First-principles data

Sr₂LuNbO₆ double perovskite, neutral Lu vacancy, 40-atom host supercell by MS0 => total spin moment m_s of the cell 3 Bohr magnetons, largest on-site spin moment 0.462 Bohr magnetons
1T-NbSe2 (P-3m1), V substituting for Nb, 1 in 9 by HSE06+D3(BJ) (remark: doubtful) => total spin moment m_s of the cell 1.635 Bohr magnetons
Ag2AuVS4 (I-42m), neutral V-on-Au antisite, 32-atom cell by HSE03 => total spin moment m_s of the cell 4 Bohr magnetons, largest on-site spin moment 1.896 Bohr magnetons
ScNiF₅ (C2/c), neutral antisite Ni on the Sc sublattice, 28-atom host supercell by DSH (remark: not the ground state) => total spin moment m_s of the cell 11 Bohr magnetons, largest on-site spin moment 2.545 Bohr magnetons
matlockite-type BaFBr (P4/nmm), Se substituting for Br, 1 in 8 by PBEsol+D3(BJ) => total spin moment m_s of the cell 1 Bohr magnetons, largest on-site spin moment 0.342 Bohr magnetons
CsRb2Au3As2 (R-3m), neutral As vacancy, 32-atom cell by DFT-r2SCAN (remark: doubtful) => total spin moment m_s of the cell 0.250 Bohr magnetons, largest on-site spin moment 0.014 Bohr magnetons
Mg2CdSe3 (Cc), As substituting for Se (site 2 of 3), 1 in 18 by r²SCAN+rVV10 => total spin moment m_s of the cell 1 Bohr magnetons, largest on-site spin moment 0.419 Bohr magnetons
Cs₂Li₃I₅ (C2/m), Te incorporated on the I sublattice (3-fold site), x_Te = 20% by vdW-DF-cx => total spin moment m_s of the cell 1 Bohr magnetons, largest on-site spin moment 0.765 Bohr magnetons
InGa5Sb6 (P2), Ti substituting for Ga (site 2 of 3), 1 in 10 by DFT-PBEsol (remark: doubtful: the moment doesn't fit the electron count, so bands are partly filled on this k-mesh) => total spin moment m_s of the cell 0.889 Bohr magnetons, largest on-site spin moment 0.729 Bohr magnetons
Al4P3As (P3m1), Si substituting for As, 1 in 4 by DFT-r2SCAN (remark: doubtful: the moment doesn't fit the electron count, so bands are partly filled on this k-mesh) => total spin moment m_s of the cell 0.556 Bohr magnetons, largest on-site spin moment 0.098 Bohr magnetons
ferroelectric LiNbO₃ (R3c), Te incorporated on the Nb sublattice, x_Te = 25% by AM05 (remark: doubtful) => total spin moment m_s of the cell 0.152 Bohr magnetons, largest on-site spin moment 0.030 Bohr magnetons
Cd₄Zn₂SeTe₅ (P1), Ga incorporated on the Cd sublattice (site 3 of 4), substitution level 1/8 by DFT (LDA) (remark: doubtful: the moment doesn't fit the electron count, so bands are partly filled on this k-mesh) => total spin moment m_s of the cell 0.555 Bohr magnetons, largest on-site spin moment 0.155 Bohr magnetons